SevenNet-l3i5+D3(BJ) (machine-learned potential) run on (110) zinc-blende magnesium telluride surface, 6.9 Å thin film finished: surface energy = 0.46 J/m²
r2SCAN run on (100) tetragonal rutile vanadium(IV) oxide surface, 6.9 Å thin film (remark: doubtful: it includes the strain energy of another functional's geometry) finished: surface energy = 0.82 J/m²
SevenNet-0 (machine-learned potential) run on hafnon (hafnium(IV) silicate), (110) surface, 9.4 Å thin film finished: surface energy = 1.22 J/m²
PET-OMat-S (machine-learned potential) run on AgPdAl2 [Fm-3m], (110) surface, 4.4 Å film finished: surface energy = 0.75 J/m²
PBEsol run on (001) monoclinic Ge2 Si4 W3 surface [C2/m, monoclinic], 4.5 Å thin film finished: surface energy = 2.29 J/m²
SevenNet-l3i5 (machine-learned potential) run on monoclinic YNbO4 (yttrium orthoniobate) [P21, monoclinic], (001) surface, 10.6 Å thin film finished: surface energy = 1.60 J/m²
LDA run on (110) L21 Co2MnSi surface, 5.9 Å thin film (remark: doubtful: it includes the strain energy of another functional's geometry) finished: surface energy = 2.68 J/m²
SevenNet-l3i5 (machine-learned potential) run on (11-20) alpha-lithium aluminium oxide surface [R-3m, rhombohedral], 4.2 Å thin film finished: surface energy = 2.05 J/m²
LAK run on (11-20) 3R-silver indium oxide surface, 6.6 Å thin film (remark: doubtful: it includes the strain energy of another functional's geometry) finished: surface energy = 1.03 J/m²
SCAN run on (110) tetragonal As1 Cu1 N2 surface [I-42d, tetragonal], 4.8 Å thin film (remark: doubtful: it includes the strain energy of another functional's geometry) finished: surface energy = 0.81 J/m²
optB88-vdW run on (100) monoclinic C3 Nb1 Ta2 surface [C2/m, monoclinic], 13.3 Å thin film (remark: doubtful: it includes the strain energy of another functional's geometry) finished: surface energy = 1.75 J/m²
PET-OMat-S (machine-learned potential) run on (11-20) rhombohedral La1 O2 Rb1 surface [R-3m, rhombohedral], 7.5 Å thin film finished: surface energy = 0.65 J/m²
rigid-ion Morse (force field) run on (11-20) trigonal Mg1 O3 Zn2 surface [P3m1, trigonal], 4.8 Å thin film finished: surface energy = 1.29 J/m²
CHGNet 0.3.0 (machine-learned potential) run on Rb2OsBr6 [Fm-3m], (111) surface, 17.9 Å film finished: surface energy = 0.03 J/m²
PW91 run on (010) orthorhombic Al1 B1 N2 surface [Pmc21, orthorhombic], 15.0 Å thin film (remark: doubtful: it includes the strain energy of another functional's geometry) finished: surface energy = 2.74 J/m²
PBEsol run on tetragonal Mn2Sb (dimanganese antimonide) [P4/nmm, tetragonal], (100) surface, 7.7 Å thin film (remark: not the ground state) finished: surface energy = 1.35 J/m²
PBE+D3 run on (10-10) trigonal Al5 Ga1 N6 surface [P31m, trigonal], 9.4 Å thin film (remark: doubtful: it includes the strain energy of another functional's geometry) finished: surface energy = 2.60 J/m²
rev-vdW-DF2 run on (100) tetragonal Se1 Ta2 surface [P4/nmm, tetragonal], 6.7 Å thin film (remark: doubtful: it includes the strain energy of another functional's geometry) finished: surface energy = 2.03 J/m²
r2SCAN run on (100) orthorhombic S1 Se2 Zn3 surface [Cmc21, orthorhombic], 11.7 Å thin film finished: surface energy = 0.39 J/m²
PBE run on (100) orthorhombic Ge1 Pt2 Si1 surface [Pmn21, orthorhombic], 3.6 Å thin film (remark: doubtful: it includes the strain energy of another functional's geometry) finished: surface energy = 0.80 J/m²
PET-OMat-S (machine-learned potential) run on TaGa3 [I4/mmm], (100) surface, 9.5 Å film finished: surface energy = 1.42 J/m²
PET-MAD-S 1.6 (machine-learned potential) run on (100) orthorhombic N1 Ti1 Zr1 surface [Pmn21, orthorhombic], 4.8 Å thin film finished: surface energy = 2.54 J/m²
PBEsol run on (10-10) trigonal Cu5 Pt1 surface [P-3m1, trigonal], 4.5 Å thin film finished: surface energy = 1.86 J/m²
PBEsol run on (110) cubic Fe1 Ti1 surface [Pm-3m, cubic], 12.4 Å thin film (remark: doubtful) finished: surface energy = 2.87 J/m²
PET-OMat-S (machine-learned potential) run on NaNbO3 [R3c], (11-20) surface, 8.2 Å film finished: surface energy = 0.82 J/m²
SevenNet-0 (machine-learned potential) run on (001) orthorhombic C3 Hf2 Ti1 surface [Immm, orthorhombic], 9.6 Å thin film finished: surface energy = 3.18 J/m²
PBE run on (11-20) hexagonal Co2 Ge1 Ni1 Si1 surface [P-6m2, hexagonal], 5.7 Å thin film finished: surface energy = 1.69 J/m²
PBE run on (110) rock-salt scandium(III) nitride surface [Fm-3m, cubic], 6.4 Å thin film finished: surface energy = 2.47 J/m²
WC run on (111) L1₂-ordered AgPt3 surface, 9.1 Å thin film (remark: doubtful: it includes the strain energy of another functional's geometry) finished: surface energy = 1.48 J/m²
PBEsol+D3 run on (11-20) hexagonal Br1 Cl2 Na3 surface [P-6m2, hexagonal], 6.0 Å thin film finished: surface energy = 0.51 J/m²
PBE run on (001) monoclinic Au2 Ni3 Sn2 surface [C2/m, monoclinic], 15.1 Å thin film finished: surface energy = 0.96 J/m²
PBE run on (0001) dhcp aluminium surface [P63/mmc, hexagonal], 11.8 Å thin film finished: surface energy = 0.84 J/m²; vs observed: Al (Fm-3m): mean surface energy 1.08 J/m² (polycrystal)